Simulation summary

At the DFT-r2SCAN level, an O atom (bonded to 1 In and 2 Ga; 3.34 Å from the defect) at an O vacancy holding one H (charge -1; as H on metal; the missing O was bonded to 2 In and 2 Zn; nearest metals In at 1.7 Å, In at 2.1 Å, Zn at 2.3 Å, Zn at 2.3 Å and In at 3.2 Å) in amorphous In-Ga-Zn oxide (In:Ga:Zn = 4:2:3) (remark: such values missed their lab check; a learned potential made the glass; metals trap two of the electrons, and in HSE06 such forms are almost never as stable as charge +1) shows a ¹⁷O NMR quadrupolar coupling parameter C_Q of 5.02 MHz and an EFG tensor asymmetry of 0.28.

At the DFT-r2SCAN level, an O atom (bonded to 2 In and 2 Zn; 3.99 Å from the defect) at an O vacancy holding one H (charge -1; as H on metal; the missing O was bonded to 2 Ga and 2 Zn; nearest metals Ga at 1.6 Å, Zn at 1.7 Å, Zn at 2.0 Å, Ga at 2.5 Å and Zn at 3.4 Å) in InGaZnO4 quenched into the amorphous state at 3 K ps⁻¹ (remark: such values missed their lab check; a learned potential made the glass; it may ionize in a larger cell; metals trap two of the electrons, and in HSE06 such forms are almost never as stable as charge +1) shows a ¹⁷O NMR quadrupolar coupling parameter C_Q of -1.69 MHz and an EFG tensor asymmetry of 0.64.

According to HSE06 on r²SCAN geometries, an O atom (bonded to 2 Ga and 1 Zn at 1.81 to 1.93 Å) in amorphous InGaZnO_x (In/Ga/Zn molar ratio 1/3/2) (defect-free, quenched sample 6) (remark: such values missed their lab check; a learned potential made the glass) has a ¹⁷O NMR quadrupolar coupling parameter C_Q of 5.24 MHz.

According to HSE06 on r²SCAN geometries, an O atom (bonded to 1 In and 3 Zn; 3.99 Å from the defect) at interstitial H (charge -1; as a hydroxyl; nearest metals Zn at 2.4 Å, Zn at 2.4 Å, Zn at 2.5 Å, Zn at 2.8 Å and In at 2.9 Å) in amorphous InGaZnO_x (In/Ga/Zn molar ratio 1/1/2) (remark: such values missed their lab check; a learned potential made the glass; it may ionize in a larger cell; metals trap two of the electrons, and in HSE06 such forms are almost never as stable as charge +1; includes a lasting rearrangement of the glass) has a ¹⁷O NMR quadrupolar coupling parameter C_Q of 2.96 MHz.

According to DFT-r2SCAN, an O atom (bonded to 2 In, 1 Ga and 2 Zn at 1.97 to 2.62 Å) in amorphous InGaZnO_x (In/Ga/Zn molar ratio 3/2/1) (defect-free, quenched sample 6) (remark: such values missed their lab check; a learned potential made the glass) has a ¹⁷O NMR quadrupolar coupling parameter C_Q of 2.74 MHz and an EFG tensor asymmetry of 0.33.

According to HSE06 on r²SCAN geometries, an O atom (bonded to 1 In and 2 Ga at 1.82 to 2.13 Å) (the highest in coupling of 3 such) in a-InGaO (In:Ga = 1:5) (defect-free, quenched sample 8) (remark: such values missed their lab check; a learned potential made the glass) has a ¹⁷O NMR quadrupolar coupling parameter C_Q of 6.66 MHz.

At the LAK on r²SCAN geometries level, an O atom (neighbours Ga at 1.93 Å (which has 5 O), In at 2.16 Å (5 O), In at 2.20 Å (6 O), In at 2.25 Å (5 O); 2.39 Å from the defect) at an O vacancy holding one H (charge +1; as H on metal; the missing O was bonded to 2 In and 2 Ga; nearest metals Ga at 2.0 Å, In at 2.0 Å, In at 2.2 Å, Ga at 2.5 Å and Ga at 3.7 Å) in a-InGaO (In:Ga = 2:1) (remark: such values missed their lab check; a learned potential made the glass) shows a ¹⁷O NMR quadrupolar coupling parameter C_Q of 3.22 MHz and an EFG tensor asymmetry of 0.86.

According to HSE06 on r²SCAN geometries, an O atom (bonded to 3 Ga; 2.96 Å from the defect) at an O vacancy holding one H (charge +1; as H on metal; the missing O was bonded to 2 Ga and 1 Zn; nearest metals Ga at 1.6 Å, Zn at 2.3 Å, Ga at 2.8 Å, Ga at 2.8 Å and Ga at 3.2 Å) in a-GaZnO (Ga:Zn = 5:1) (remark: such values missed their lab check; a learned potential made the glass) has a ¹⁷O NMR quadrupolar coupling parameter C_Q of 5.57 MHz.

According to HSE06 on r²SCAN geometries, an O atom (bonded to 4 Zn; 3.16 Å from the defect) at an O vacancy holding one H (charge -1; as H on metal; the missing O was bonded to 2 In and 1 Zn; nearest metals Zn at 1.9 Å, In at 2.1 Å, In at 2.2 Å, Zn at 2.6 Å and Zn at 2.9 Å) in a-InZnO (In:Zn = 1:3) (remark: such values missed their lab check; a learned potential made the glass; it may ionize in a larger cell; metals trap two of the electrons, and in HSE06 such forms are almost never as stable as charge +1; the sign means little, as η is near 1) has a ¹⁷O NMR quadrupolar coupling parameter C_Q of 2.02 MHz.

According to LAK on r²SCAN geometries, an O atom (bonded to 1 Ga and 2 Zn; to 1 Ga and 3 Zn without the defect; 2.61 Å from the defect) at an O vacancy holding one H (charge +1; as H on metal; the missing O was bonded to 1 Ga and 3 Zn; nearest metals Zn at 1.8 Å, Zn at 1.8 Å, Zn at 2.7 Å, Zn at 2.9 Å and Ga at 2.9 Å) in amorphous InGaZnO_x (In/Ga/Zn molar ratio 1/3/6) (remark: such values missed their lab check; a learned potential made the glass; includes a lasting rearrangement of the glass) has a ¹⁷O NMR quadrupolar coupling parameter C_Q of 4.32 MHz.

According to DFT-r2SCAN, an O atom (bonded to 2 Ga and 1 Zn at 1.84 to 1.98 Å) in amorphous InGaZnO_x (In/Ga/Zn molar ratio 2/1/2) (defect-free, quenched sample 7) (remark: such values missed their lab check; a learned potential made the glass) has a ¹⁷O NMR quadrupolar coupling parameter C_Q of 3.98 MHz and an EFG tensor asymmetry of 0.69.

At the HSE06 on r²SCAN geometries level, an O atom (bonded to 3 Ga at 1.82 to 1.96 Å) in amorphous Ga2O3 (defect-free, quenched sample 8) (remark: such values missed their lab check; a learned potential made the glass) shows a ¹⁷O NMR quadrupolar coupling parameter C_Q of 5.06 MHz.

According to HSE06 on r²SCAN geometries, an O atom (bonded to 3 In and 1 Zn; 2.91 Å from the defect) at an O vacancy holding two H (charge 0; as two H on metals; the missing O was bonded to 4 In; nearest metals In at 1.7 Å, In at 2.4 Å, In at 2.4 Å, In at 2.8 Å and Zn at 3.7 Å) in amorphous In-Zn oxide (In:Zn = 2:1) (remark: such values missed their lab check; a learned potential made the glass; includes a lasting rearrangement of the glass) has a ¹⁷O NMR quadrupolar coupling parameter C_Q of 3.14 MHz.

At the DFT-r2SCAN level, an O atom (bonded to 2 In and 1 Ga; 3.24 Å from the defect) at an O vacancy (charge 0; the missing O was bonded to 2 In and 1 Ga; nearest metals In at 1.7 Å, Ga at 1.8 Å, In at 2.6 Å, Zn at 3.7 Å and Ga at 3.8 Å) in amorphous In-Ga-Zn oxide (In:Ga:Zn = 10:1:1) (remark: such values missed their lab check; a learned potential made the glass) shows a ¹⁷O NMR quadrupolar coupling parameter C_Q of -4.51 MHz and an EFG tensor asymmetry of 0.80.

At the LAK on r²SCAN geometries level, an O atom (bonded to 1 In, 1 Ga and 1 Zn; 3.45 Å from the defect) at interstitial H (charge +1; as a hydroxyl; nearest metals Ga at 2.4 Å, Ga at 2.4 Å, Ga at 2.7 Å, In at 3.1 Å and Ga at 3.1 Å) in amorphous In-Ga-Zn oxide (In:Ga:Zn = 1:4:1) (remark: such values missed their lab check; a learned potential made the glass) shows a ¹⁷O NMR quadrupolar coupling parameter C_Q of 4.66 MHz.

At the LAK on r²SCAN geometries level, an O atom (bonded to 2 In, 1 Ga and 1 Zn; to 2 In and 1 Ga without the defect; 2.52 Å from the defect) at an O vacancy holding one H (charge -1; as H on metal; the missing O was bonded to 2 In and 2 Zn; nearest metals Zn at 1.7 Å, In at 1.8 Å, Zn at 2.0 Å, In at 2.4 Å and In at 3.5 Å) in amorphous InGaZnO_x (In/Ga/Zn molar ratio 2/1/3) (remark: such values missed their lab check; a learned potential made the glass; it may ionize in a larger cell; metals trap two of the electrons, and in HSE06 such forms are almost never as stable as charge +1) shows a ¹⁷O NMR quadrupolar coupling parameter C_Q of -4.00 MHz.